Simulation summary

We ran harmonic transition-state theory on rev-vdW-DF2 on the step from cyclo[C(CHCH2)CCHCHCH]* and O* (initial state) to cyclo[C(CHCH2)CCCHCH]* and OH* (final state) on the Ru(10-15) facet (remark: this method missed its lab check on barriers; the barrier may be too low, as DFT didn't follow the whole path) and found that its log10 of the forward reaction rate per site in s⁻¹ at unit coverages and 200 °C is -3.8, its log10 of the forward reaction rate per site in s⁻¹ at unit coverages and 300 °C is -0.9, its log10 of the forward reaction rate per site in s⁻¹ at unit coverages and 400 °C is 1.2 and its lg(k_rev/s⁻¹) at 300 °C, site-normalised, unit coverages is 2.2.
When CH2CH* → CH2C* + H* on the Si-terminated NbSi2(10-12) surface is calculated with harmonic transition-state theory on optB88-vdW//rev-vdW-DF2 (remark: the same calculation in rev-vdW-DF2 missed its lab check on barriers; the barrier may be far too high, as the path may not begin at the reactant's lowest pose), the log₁₀ of the forward rate constant kf (s⁻¹) at 200 °C is 5.8, the log₁₀ of the forward rate constant kf (s⁻¹) at 300 °C is 7.1, the log₁₀ of the forward rate constant kf (s⁻¹) at 400 °C is 8.0 and the lg(k_rev/s⁻¹) at 300 °C, site-normalised, unit coverages is 5.2.
We ran harmonic transition-state theory on rev-vdW-DF2 on the formation of TaNCl2* and HCl* from TaNCl3* and H* on the nitrogen-terminated (10-11) facet of ε-TaN (remark: this method missed its lab check on barriers; probably too high; only an estimate, as no saddle converged; a reactant or product has no intact minimum) and found that its log10 of the forward reaction rate per site in s⁻¹ at unit coverages and 200 °C is -17.4, its log10 of the forward reaction rate per site in s⁻¹ at unit coverages and 300 °C is -11.7 and its log10 of the forward reaction rate per site in s⁻¹ at unit coverages and 400 °C is -7.7.
When the reaction Mo(CH3C(CH2)(CH3)N)((CH3)3CN)* → Mo((CH3)3CN)* + CH3C(CH2)(CH3)N* on Mo(321) is calculated with harmonic transition-state theory on optB88-vdW//rev-vdW-DF2 (remark: the same calculation in rev-vdW-DF2 missed its lab check on barriers), the log₁₀ of the forward rate constant kf (s⁻¹) at 200 °C is -2.5, the log₁₀ of the forward rate constant kf (s⁻¹) at 300 °C is 0.2, the log₁₀ of the forward rate constant kf (s⁻¹) at 400 °C is 2.1 and the lg(k_rev/s⁻¹) at 300 °C, site-normalised, unit coverages is 2.4.
When the reaction NH* → H* + N* on Al-terminated γ-TiAl(110) is calculated with harmonic transition-state theory on r2SCAN+rVV10//rev-vdW-DF2 (remark: the same calculation in rev-vdW-DF2 missed its lab check on barriers; the slab's lower magnetic state isn't used), the log₁₀ of the forward rate constant kf (s⁻¹) at 200 °C is 3.8, the log₁₀ of the forward rate constant kf (s⁻¹) at 300 °C is 5.4, the log₁₀ of the forward rate constant kf (s⁻¹) at 400 °C is 6.6 and the lg(k_rev/s⁻¹) at 300 °C, site-normalised, unit coverages is -2.3.
When the elementary step Ti(NH2)F* + H* → Ti(NH2)* + HF* on N/Ti-terminated TiN(100) is calculated with harmonic transition-state theory on r2SCAN+rVV10//rev-vdW-DF2 (remark: the same calculation in rev-vdW-DF2 missed its lab check on barriers; freeing the products takes more than this barrier; a much lower path may exist; a reactant or product has no intact minimum), the log10 of the forward reaction rate per site in s⁻¹ at unit coverages and 200 °C is -17.1, the log10 of the forward reaction rate per site in s⁻¹ at unit coverages and 300 °C is -11.8 and the log10 of the forward reaction rate per site in s⁻¹ at unit coverages and 400 °C is -8.1.
We ran harmonic transition-state theory on optB88-vdW//rev-vdW-DF2 on decomposition of adsorbed W(CH3)3 to adsorbed W(CH3)2 and adsorbed CH3 on the W(110) surface (remark: the same calculation in rev-vdW-DF2 missed its lab check on barriers) and found that its log₁₀ of the forward rate constant kf (s⁻¹) at 200 °C is 10.8, its log₁₀ of the forward rate constant kf (s⁻¹) at 300 °C is 11.1, its log₁₀ of the forward rate constant kf (s⁻¹) at 400 °C is 11.4 and its lg(k_rev/s⁻¹) at 300 °C, site-normalised, unit coverages is 4.0.
When the dissociation of adsorbed CH2CC into adsorbed CHCC and H on the Al/Rh-terminated RhAl(110) surface is calculated with harmonic transition-state theory on RPBE//rev-vdW-DF2, the log₁₀ of the forward rate constant kf (s⁻¹) at 200 °C is 1.1, the log₁₀ of the forward rate constant kf (s⁻¹) at 300 °C is 3.1, the log₁₀ of the forward rate constant kf (s⁻¹) at 400 °C is 4.6 and the lg(k_rev/s⁻¹) at 300 °C, site-normalised, unit coverages is 6.7.